r2SCAN on r2SCAN+rVV10 geometries predicts that a C atom (bonded to H and 2 C, and to 3 Mo of the surface; one of 2 alike) of intact adsorbed MgCp2 on clean Mo(110) surface (adsorption density 0.89 nm⁻²) (remark: partly dissociated, with a bond stretched by over 18%) has a Q_Bader of C (ground state) of -0.39 e, a q_Bader(C) with the core hole (hole charge included) of -1.20 e and a Bader electrons gained by the adsorbate upon core-hole creation (overestimates the charge transfer) of 0.80.